Computed values

When the gas-phase reaction AlH3(NEtMe2) → AlH(NEtMe2) + H2 is calculated with r2SCAN-D4//PBE0-D3(BJ) (remark: not checked against measurements), the activation enthalpy at 298 K (one step) is 248.6 kJ/mol.
We ran r2SCAN+rVV10 on a C atom (in C11H20O2; bonded to 3 H and C; one of 6 alike) of reacted 2,2,6,6-tetramethyl-3,5-heptanedione (enol) (turned into C12H23O2 (with CH3 from the slab, on Si)) on amorphous SiO2 with 4.1 Si-CH3 per nm² (coverage 0.34 per nm²) (remark: one small patch, and a learned potential made the glass; other products may be lower) and found that its bond length C-H is 1.09 Å, its bond length C-C is 1.54 Å and its height above the adsorbate-free surface's top heavy atom is 0.7 Å.
We ran r²SCAN on an In atom (neighbours O at 2.03, 2.08, 2.11 and 2.21 Å; nearest metal Ga at 2.95 Å; 2.33 Å from the defect) at an O vacancy (charge +1; the missing O was bonded to 1 In and 2 Ga; nearest metals Ga at 2.2 Å, In at 2.3 Å, Ga at 2.9 Å, In at 2.9 Å and Zn at 3.6 Å) in glassy InGaZnO₄ (remark: a learned potential made the glass; this form is never the stable one in HSE06) and found that its net s spin on the atom (in its PAW sphere) is 0.057 electrons, its net p spin on the atom (in its PAW sphere) is 0.053 electrons and its net d spin on the atom (in its PAW sphere) is 0.017 electrons.
When the decomposition of adsorbed MoN(CO)₃ to adsorbed MoN(CO)₂ and CO over the Mo/N-terminated (001) surface of β-Mo₂N is calculated with harmonic transition-state theory on r2SCAN+rVV10//rev-vdW-DF2 (remark: the same calculation in rev-vdW-DF2 missed its lab check on barriers; no saddle, and the path may rise further), the log10 of the forward rate constant in s⁻¹ (200 °C) is 7.8, the log10 of the forward rate constant in s⁻¹ (300 °C) is 8.7, the log10 of the forward rate constant in s⁻¹ (400 °C) is 9.3 and the log10 of the backward rate constant in s⁻¹ (300 °C, per site at unit coverages) is 4.4.